DFT results

| compound | case | method | remark | quadrupole coupling C_Q of ¹⁷O [MHz] |
|---|---|---|---|---|
| amorphous InGaZnO4 cooled from the melt at 270 K/ps | O atom (bonded to 1 In, 1 Ga and 1 Zn; 3.19 Å from the defect) at interstitial H (charge +1; as a hydroxyl; nearest metals Zn at 2.6 Å, In at 2.6 Å, In at 2.7 Å, Ga at 3.4 Å and Ga at 3.4 Å) | HSE06 on r2SCAN geometries | such values missed their lab check; a learned potential made the glass | 5.18 |